C<sub>2</sub>H<sub>3</sub>KN<sub>8</sub>O<sub>2</sub> (P-1, No. 2)
functional: r2SCAN+rVV10
constant-volume specific heat (Cv, 298 K): 0.883 kJ/(kg K)

In<sub>2</sub>Ag<sub>2</sub>Se<sub>3</sub>S (C2, No. 5)
functional: r2SCAN+rVV10
constant-volume specific heat (Cv, 298 K): 0.266 kJ/(kg K)

Al<sub>2</sub>Cu<sub>2</sub>SeS<sub>3</sub> (C2, No. 5)
functional: r²SCAN
constant-volume specific heat (Cv, 298 K): 0.492 kJ/(kg K)

Ba<sub>3</sub>V<sub>2</sub>O<sub>18</sub>P<sub>4</sub> (P-1, No. 2)
functional: r²SCAN
constant-volume specific heat (Cv, 298 K): 0.493 kJ/(kg K)

NaH<sub>2</sub>AsO<sub>4</sub>·H<sub>2</sub>O (P2<sub>1</sub>/m, No. 11)
functional: r2SCAN+rVV10
constant-volume specific heat (Cv, 298 K): 0.842 kJ/(kg K)

TaFeMg<sub>2</sub>O<sub>6</sub> (R3, No. 146)
functional: r2SCAN+U
constant-volume specific heat (Cv, 298 K): 0.489 kJ/(kg K)

VFeF<sub>6</sub> (R-3, No. 148)
functional: r2SCAN+U
constant-volume specific heat (Cv, 298 K): 0.747 kJ/(kg K)

Ga<sub>2</sub>ZnSe<sub>3</sub>S (P1, No. 1)
functional: r²SCAN
constant-volume specific heat (Cv, 298 K): 0.343 kJ/(kg K)

Mg2CdZn2Te5 (I-4m2)
functional: r2SCAN+rVV10
constant-volume specific heat (Cv, 298 K): 0.256 kJ/(kg K)

cesium hexafluoroantimonate (R-3, No. 148)
functional: r²SCAN
constant-volume specific heat (Cv, 298 K): 0.451 kJ/(kg K)

AlMgON (Pca2<sub>1</sub>, No. 29)
functional: r²SCAN
constant-volume specific heat (Cv, 298 K): 0.812 kJ/(kg K)

Zn<sub>2</sub>S<sub>2</sub>O<sub>7</sub> (P-1, No. 2)
functional: r²SCAN
constant-volume specific heat (Cv, 298 K): 0.613 kJ/(kg K)

Rb2LiAsO4 (Cmc21)
functional: r²SCAN
constant-volume specific heat (Cv, 298 K): 0.495 kJ/(kg K)

HfZnN<sub>2</sub> (P3m1, No. 156)
functional: r²SCAN
constant-volume specific heat (Cv, 298 K): 0.286 kJ/(kg K)

M-type lutetium tantalate (C2/c, No. 15)
functional: r²SCAN
constant-volume specific heat (Cv, 298 K): 0.270 kJ/(kg K)

Ag<sub>2</sub>CaS<sub>2</sub> (P-3m1, No. 164)
functional: r²SCAN
constant-volume specific heat (Cv, 298 K): 0.370 kJ/(kg K)

wurtzite gallium phosphide (P6<sub>3</sub>mc, No. 186)
functional: r²SCAN
constant-volume specific heat (Cv, 298 K): 0.431 kJ/(kg K)

Ti<sub>2</sub>ZrO<sub>6</sub> (Cm, No. 8)
functional: r²SCAN
constant-volume specific heat (Cv, 298 K): 0.587 kJ/(kg K)

cesium vanadium trichloride (P6<sub>3</sub>/mmc, No. 194)
functional: r2SCAN+U+rVV10
constant-volume specific heat (Cv, 298 K): 0.405 kJ/(kg K)

MgZnSnSe4 (I-4)
functional: r2SCAN+rVV10
constant-volume specific heat (Cv, 298 K): 0.314 kJ/(kg K)

neodymium oxytelluride (I4/mmm, No. 139)
functional: r²SCAN
constant-volume specific heat (Cv, 298 K): 0.243 kJ/(kg K)

RbNbO<sub>5</sub>AsCl (P4/nmm, No. 129)
functional: r²SCAN
constant-volume specific heat (Cv, 298 K): 0.472 kJ/(kg K)

barium bismuth oxyborate (P2<sub>1</sub>/m, No. 11)
functional: r²SCAN
constant-volume specific heat (Cv, 298 K): 0.299 kJ/(kg K)

RbAg(NO3)2 (P21/c)
functional: r²SCAN
constant-volume specific heat (Cv, 298 K): 0.530 kJ/(kg K)